formula	case	method	remark	result
substitutional Cu at a top-layer Sc site of the Sc-terminated ScSi(010) surface	axes c < a < b	BEEF-vdW on rescaled rev-vdW-DF2 geometries	the same calculation in rev-vdW-DF2 missed its lab check on pure metals	E_sub (Cu replacing Sc, solid Cu and Sc as references) 1.75 eV
substitutional Cl at a site 3.0 Å below the Ru(10-10) surface	-	BEEF-vdW on rescaled rev-vdW-DF2 geometries	the same calculation in rev-vdW-DF2 missed its lab check on pure metals	substitution energy of Cl for Ru (Cl referenced to gas-phase HCl minus ½ H2, Ru to solid Ru) 4.56 eV; E_seg (vs. equivalent site 4.6 Å deep, negative when this site is preferred) 0.01 eV
one gallium atom incorporated on the nickel sublattice of NiSi2 at 0.7 Å below the silicon-terminated (111) face	relaxed Ga position: off-site	r²SCAN+rVV10 on rescaled rev-vdW-DF2 geometries	the same calculation in rev-vdW-DF2 missed its lab check on pure metals	ΔE for host + GaH3(g) → host with Ga replacing one Ni + 3/2 H2(g) + Ni(s, ferromagnetic) 0.54 eV; E_seg (vs. equivalent site 3.8 Å deep, negative when this site is preferred) -1.70 eV
substitutional As at a site 4.6 Å below the Nb(110) surface	-	RPBE on rescaled rev-vdW-DF2 geometries	the same calculation in rev-vdW-DF2 missed its lab check on pure metals	substitution energy of As for Nb (As referenced to gas-phase AsH3 minus 3/2 H2, Nb to solid Nb) -1.31 eV
Hf substituting for one Si atom in the top layer of the Co/Si-terminated CoSi(100) surface	-	RPBE on rescaled rev-vdW-DF2 geometries	the same calculation in rev-vdW-DF2 missed its lab check on pure metals; the clean slab may be magnetic	E_sub (Hf replacing Si, solid Hf and Si as references) 0.23 eV
N in place of one Rh atom 0.2 Å below the Al/Rh-terminated RhAl(110) surface	N relaxes off the site	BEEF-vdW on rescaled rev-vdW-DF2 geometries	the same calculation in rev-vdW-DF2 missed its lab check on pure metals; metastable, as the impurity lies lower away from the site	substitution energy of N for Rh (N referenced to gas-phase NH3 minus 3/2 H2, Rh to solid Rh) 3.14 eV; E_seg (vs. equivalent site 4.3 Å deep, negative when this site is preferred) -1.08 eV
one molybdenum atom incorporated on the tungsten sublattice of tetragonal WSi2 at 1.2 Å below the silicon-terminated (112) face	-	RPBE on rescaled rev-vdW-DF2 geometries	the same calculation in rev-vdW-DF2 missed its lab check on pure metals	E_sub (Mo replacing W, solid Mo and W as references) -0.50 eV; E_seg (vs. equivalent site 5.1 Å deep, negative when this site is preferred) -0.02 eV
one bromine atom incorporated on the nickel sublattice of NiAl at 0.2 Å below the Al/Ni-terminated (110) face	relaxed Br position: off-site	r²SCAN+rVV10 on rescaled rev-vdW-DF2 geometries	the same calculation in rev-vdW-DF2 missed its lab check on pure metals	formation energy of substitutional Br on the Ni site, with μ_Br from gas-phase HBr − ½ H2 and μ_Ni from ferromagnetic bulk Ni -0.66 eV; E_seg (vs. equivalent site 4.2 Å deep, negative when this site is preferred) -6.12 eV
Ag in place of one Mo atom 2.1 Å below the Mo(110) surface	-	rev-vdW-DF2	this method missed its lab check on pure metals	E_sub (Ag replacing Mo, solid Ag and Mo as references) 1.93 eV; E_seg (vs. equivalent site 4.4 Å deep, negative when this site is preferred) 0.08 eV
Ga replacing one Rh atom at a depth of 0.5 Å in Si-terminated RhSi(011) (MnP structure)	cell edges b₀ < a₀ < c₀, Ga sits off the site in the optimized structure	RPBE on rescaled rev-vdW-DF2 geometries	the same calculation in rev-vdW-DF2 missed its lab check on pure metals	substitution energy of Ga for Rh (Ga referenced to gas-phase GaH3 minus 3/2 H2, Rh to solid Rh) 0.30 eV
I in place of one Rh atom 2.2 Å below the Rh(111) surface	-	r²SCAN+rVV10 on rescaled rev-vdW-DF2 geometries	the same calculation in rev-vdW-DF2 missed its lab check on pure metals; the slab may have a lower magnetic state	substitution energy of I for Rh (I referenced to gas-phase HI minus ½ H2, Rh to solid Rh) 2.34 eV; E_seg (vs. equivalent site 4.3 Å deep, negative when this site is preferred) -0.14 eV
one fluorine atom incorporated on the platinum sublattice of PtSi at 4.0 Å below the silicon-terminated (011) face	cell edges b₀ < a₀ < c₀, F sits off the site in the optimized structure	r²SCAN+rVV10 on rescaled rev-vdW-DF2 geometries	the same calculation in rev-vdW-DF2 missed its lab check on pure metals	substitution energy of F for Pt (F referenced to gas-phase HF minus ½ H2, Pt to solid Pt) 2.27 eV
substitutional Mo at a site 1.8 Å below the Ir(100) surface	-	rev-vdW-DF2	this method missed its lab check on pure metals; the real surface reconstructs, unlike this one	E_sub (Mo replacing Ir, solid Mo and Ir as references) -1.41 eV; E_seg (vs. equivalent site 3.8 Å deep, negative when this site is preferred) -0.43 eV
one Sb dopant at a first-layer Pt lattice site of the Pt(111) slab	-	rev-vdW-DF2	this method missed its lab check on pure metals	substitution energy of Sb for Pt (Sb referenced to gas-phase SbH3 minus 3/2 H2, Pt to solid Pt) -3.26 eV; E_seg (vs. equivalent site 4.6 Å deep, negative when this site is preferred) -1.19 eV
one fluorine atom incorporated on the aluminum sublattice of IrAl at 2.2 Å below the Al/Ir-terminated (110) face	-	r²SCAN+rVV10 on rescaled rev-vdW-DF2 geometries	the same calculation in rev-vdW-DF2 missed its lab check on pure metals; metastable, as the impurity lies over 1 eV lower away from the site	substitution energy of F for Al (F referenced to gas-phase HF minus ½ H2, Al to solid Al) 6.07 eV; E_seg (vs. equivalent site 4.4 Å deep, negative when this site is preferred) -0.12 eV
Ta in place of one Ir atom 3.5 Å below the Si-terminated IrSi(011) surface	axes b < a < c	BEEF-vdW on rescaled rev-vdW-DF2 geometries	the same calculation in rev-vdW-DF2 missed its lab check on pure metals	E_sub (Ta replacing Ir, solid Ta and Ir as references) 0.82 eV
one fluorine atom incorporated on the zirconium sublattice of ZrSi2 at 1.1 Å below the silicon-terminated (021) face	axes c < a < b, F relaxes off the site	r²SCAN+rVV10 on rescaled rev-vdW-DF2 geometries	the same calculation in rev-vdW-DF2 missed its lab check on pure metals; metastable, as the impurity lies over 1 eV lower away from the site	substitution energy of F for Zr (F referenced to gas-phase HF minus ½ H2, Zr to solid Zr) 4.45 eV; E_seg (vs. equivalent site 4.6 Å deep, negative when this site is preferred) -0.36 eV
one N dopant at a first-layer W lattice site of the W(110) slab	relaxed N position: off-site	BEEF-vdW on rescaled rev-vdW-DF2 geometries	the same calculation in rev-vdW-DF2 missed its lab check on pure metals; metastable, as the impurity lies lower away from the site	substitution energy of N for W (N referenced to gas-phase NH3 minus 3/2 H2, W to solid W) 0.82 eV; E_seg (vs. equivalent site 4.4 Å deep, negative when this site is preferred) -2.40 eV
one Hf dopant at a first-layer Al lattice site of the Al(111) slab	-	rev-vdW-DF2	this method missed its lab check on pure metals	E_sub (Hf replacing Al, solid Hf and Al as references) -0.49 eV; E_seg (vs. equivalent site 4.7 Å deep, negative when this site is preferred) 0.65 eV
one nitrogen atom incorporated on the nickel sublattice of NiSi at 3.3 Å below the Ni/Si-terminated (010) face	cell edges b₀ < a₀ < c₀, N sits off the site in the optimized structure	rev-vdW-DF2	this method missed its lab check on pure metals	ΔE for host + NH3(g) → host with N replacing one Ni + 3/2 H2(g) + Ni(s, ferromagnetic) 2.43 eV; E_seg (vs. equivalent site 5.0 Å deep, negative when this site is preferred) -0.27 eV
nickel incorporated at one Si lattice site 0.4 Å beneath the TaSi2(10-12) surface (Si-terminated)	-	RPBE on rescaled rev-vdW-DF2 geometries	the same calculation in rev-vdW-DF2 missed its lab check on pure metals	energy change on replacing one Si with Ni (solid Si and ferromagnetic solid Ni reservoirs) 1.04 eV; E_seg (vs. equivalent site 4.2 Å deep, negative when this site is preferred) 0.08 eV
Na substituting for Ta in amorphous Ta2N	averaged over sites	r²SCAN	not checked against measurements; a learned potential made the glass	ΔE_sub, reference: bulk Na, bulk Ta 1.85 eV
one silicon atom incorporated on the aluminum sublattice of Al3Sc at 2.5 Å below the Al/Sc-terminated (111) face	-	rev-vdW-DF2	this method missed its lab check on pure metals	E_sub (Si replacing Al, solid Si and Al as references) -0.04 eV; E_seg (vs. equivalent site 4.9 Å deep, negative when this site is preferred) -0.14 eV
substitutional In at a site 1.8 Å below the Cu(100) surface	-	r²SCAN+rVV10 on rescaled rev-vdW-DF2 geometries	the same calculation in rev-vdW-DF2 missed its lab check on pure metals	substitution energy of In for Cu (In referenced to gas-phase InH3 minus 3/2 H2, Cu to solid Cu) -1.56 eV; E_seg (vs. equivalent site 5.4 Å deep, negative when this site is preferred) 0.14 eV
O in place of one N atom in the top plane of the TiN(100) surface	-	rev-vdW-DF2	this method missed its lab check on pure metals	substitution energy (O taken from gaseous H2O minus H2, N returned to gaseous NH3 minus 3/2 H2) -0.59 eV
CsCl-type RuSi(110) slab with one B-for-Si substitution 2.1 Å below its Ru/Si-terminated surface	-	r²SCAN+rVV10 on rescaled rev-vdW-DF2 geometries	the same calculation in rev-vdW-DF2 missed its lab check on pure metals	substitution energy of B for Si (B referenced to gas-phase BH3 minus 3/2 H2, Si to solid Si) 0.75 eV; E_seg (vs. equivalent site 4.2 Å deep, negative when this site is preferred) 0.01 eV
Ta in place of one Si atom 0.6 Å below the Si-terminated hexagonal MoSi2(10-11) surface	-	RPBE on rescaled rev-vdW-DF2 geometries	the same calculation in rev-vdW-DF2 missed its lab check on pure metals	E_sub (Ta replacing Si, solid Ta and Si as references) 0.98 eV; E_seg (vs. equivalent site 4.5 Å deep, negative when this site is preferred) -0.72 eV
Ge in place of one Al atom in the top plane of the Al/Ru-terminated RuAl(110) surface	-	RPBE on rescaled rev-vdW-DF2 geometries	the same calculation in rev-vdW-DF2 missed its lab check on pure metals	E_sub (Ge replacing Al, solid Ge and Al as references) -0.03 eV; E_seg (vs. equivalent site 4.2 Å deep, negative when this site is preferred) -0.59 eV
one carbon atom incorporated on the silicon sublattice of Ti5Si3 at 2.6 Å below the Si/Ti-terminated (0001) face	-	BEEF-vdW on rescaled rev-vdW-DF2 geometries	the same calculation in rev-vdW-DF2 missed its lab check on pure metals	ΔE for host + CH4(g) → host with C in place of one Si + 2 H2(g) + Si(s) 3.01 eV; E_seg (vs. equivalent site 5.1 Å deep, negative when this site is preferred) -0.09 eV
substitutional Ru at a lattice site 5.2 Å below the ferromagnetic Ni(100) surface	-	rev-vdW-DF2	this method missed its lab check on pure metals	Ru-on-Ni substitutional formation energy E_form with chemical potentials from the elemental solids (Ni ferromagnetic) 0.49 eV
one tantalum atom incorporated on the niobium sublattice of NbSi2 at 3.3 Å below the silicon-terminated (10-12) face	-	RPBE on rescaled rev-vdW-DF2 geometries	the same calculation in rev-vdW-DF2 missed its lab check on pure metals	E_sub (Ta replacing Nb, solid Ta and Nb as references) 0.21 eV; E_seg (vs. equivalent site 4.1 Å deep, negative when this site is preferred) -0.01 eV